Simulation summary

formula, space group, case, functional, density of states within about 0.4 eV of the Fermi level [states/eV per atom]
MgZrRhNi, F-43m, "neutral Zr-on-Mg antisite, 32-atom cell", MS0, 0.663